Simulation summary

Q: What does r2SCAN+rVV10 give for TlGeCl$_3$ (space group P2$_1$/m)?
A: The ΔE$_f$ is -1.1 eV atom⁻¹.

Q: What does r²SCAN give for Cu14AuAs (space group Amm2)?
A: The ΔE$_f$ is 0.0 eV atom⁻¹.

Task: estimate the r²SCAN result for In3Ga4Sn4 (space group Amm2).
Answer: ΔE$_f$ 0.1 eV atom⁻¹

Q: What does r2SCAN+U give for Cs$_4$LiNp$_3$O$_{12}$ (space group I4/mmm)?
A: The ΔE$_f$ is -2.6 eV atom⁻¹.

Q: What does r²SCAN give for Ba$_2$Ca$_2$Mg$_3$ (space group Cmmm)?
A: The ΔE$_f$ is 0.0 eV atom⁻¹.

Task: estimate the r²SCAN result for Ti$_3$MoPd$_2$ (space group Cmmm).
Answer: ΔE$_f$ -0.5 eV atom⁻¹

Task: estimate the r²SCAN result for AcMoO$_4$Br (space group C2/m).
Answer: ΔE$_f$ -2.7 eV atom⁻¹

Task: estimate the r²SCAN result for LaIr$_3$Ge$_2$ (space group P6/mmm).
Answer: ΔE$_f$ -0.7 eV atom⁻¹

Task: estimate the r²SCAN result for YMg$_2$Ni (space group Cmcm).
Answer: ΔE$_f$ -0.2 eV atom⁻¹

Q: What does r2SCAN+rVV10 give for LiSr$_2$PaS$_5$ (space group Cmc2$_1$)?
A: The ΔE$_f$ is -2.0 eV atom⁻¹.

Task: estimate the r²SCAN result for ScZrCu$_4$Al$_2$ (space group P4/mmm).
Answer: ΔE$_f$ -0.4 eV atom⁻¹

Q: What does r²SCAN give for Ra2CaPoO6 (space group Fm-3m)?
A: The ΔE$_f$ is -2.3 eV atom⁻¹.

Task: estimate the r²SCAN result for RbLi3Ta4O12 (space group Im-3).
Answer: ΔE$_f$ -2.9 eV atom⁻¹

Task: estimate the r2SCAN+rVV10 result for MgIn$_{12}$Bi$_7$ (space group R$\bar{3}$).
Answer: ΔE$_f$ 0.0 eV atom⁻¹

Q: What does r²SCAN give for KTlGeO$_4$ (space group P2$_1$/m)?
A: The ΔE$_f$ is -1.5 eV atom⁻¹.

Task: estimate the r²SCAN result for Pd$_2$Ag$_5$Au$_2$ (space group P$\bar{1}$).
Answer: ΔE$_f$ -0.1 eV atom⁻¹